Simulation summary

SnSb2Te4 (space group R-3m) by r²SCAN + SOC (remark: The undoped crystal's own electrons and holes change the coefficient by 10 μV/K or more up to 10¹⁸ per cm³ at 300 K, up to 10¹⁹ at 600 K and up to 10²⁰ at 900 K, and the second set's often at heavier doping and lower temperature too. Those values hang on the gap, and on giving electrons and holes the same relaxation time. r2SCAN usually makes a gap too narrow. HSE06 gives these bands a gap of 0.12 eV) -> a-axis electrical conductivity per relaxation time σ/τ of the undoped material at room temperature 0.35 ×10¹⁸ per Ω m s, a-axis electrical conductivity per relaxation time σ/τ of the undoped material at 600 K 2.1 ×10¹⁸ per Ω m s, a-axis electrical conductivity per relaxation time σ/τ of the undoped material at 900 K 6.0 ×10¹⁸ per Ω m s, intrinsic σ/τ along c at 600 K 0.67 ×10¹⁸ per Ω m s, intrinsic σ/τ along c at 900 K 2.5 ×10¹⁸ per Ω m s